Simulation summary

Formula	System	Functional	Remark	NQCC C_Q for Ga-71 [MHz]
amorphous InGaZnO4 with a low mass density of 5.53 g cm⁻³	Ga atom (bonded to 4 O; 3.09 Å from the defect) at interstitial H (charge -1; as a hydroxyl; nearest metals Ga at 2.3 Å, Ga at 2.4 Å, Ga at 3.0 Å, Ga at 3.0 Å and Ga at 3.1 Å)	HSE06 on r2SCAN geometries	such values missed their lab check; a learned potential made the glass; metals trap two of the electrons, and in HSE06 such forms are almost never as stable as charge +1; includes a lasting rearrangement of the glass	17.5